Calculations on BaEr2CoO5 (Pnma) with r²SCAN+U yield an electron DOS mass m_de of 5.1 m_0, an effective density of states for electrons at T = 300 K of 2.9e+20 cm⁻³, an energy distance to the next-lowest conduction band with the same spin orientation of 0.00 eV, a m_h of 41 m_0, a density-of-states mass m_d* for holes of 20 m_0 and a valence-band effective DOS at 300 K of 2.2e+21 cm⁻³.
With r2SCAN meta-GGA, we obtain for Cs3HS2O8 (C2/m) an atomic volume of 18.1 Å3/atom.